Computed values

InGaZnO4 in the amorphous state, O atom (bonded to 1 In, 1 Ga and 2 Zn at 2.03 to 2.12 Å), defect-free, quenched sample 2 | LAK on r²SCAN geometries (remark: such values missed their lab check; a learned potential made the glass) | ¹⁷O quadrupole coupling constant (C_Q): -2.00 MHz